Computed values

tetragonal RhSbO4 (100) in I4_1md, 9.8 Å slab / r2SCAN meta-GGA / mean nearest-neighbor separation 1.973 Å / distance between the top and bottom atomic planes of the slab 9.078 Å / minimum distance between any two atoms 1.925 Å
trigonal InYAl2N4 in P3m1, neutral native In interstitial (In_i), (0001) biaxial strain ε = +3% (indexed on the ordered crystal's axes), 32 atoms per cell / r2SCANh / calculated largest spacing between adjacent energy levels near the Fermi level 0.449 eV / calculated HOMO-LUMO energy gap ΔE_HL 0.000 eV
orthorhombic Ba2Si (010) in Pnma, 13.2 Å slab / HSE06 hybrid DFT / ionization potential 2.33 eV
orthorhombic LaAt3 in Cmcm, 2D slab, layer number N = 1 / r2SCAN+D3(BJ) / cleaving energy 0.24 J/m^2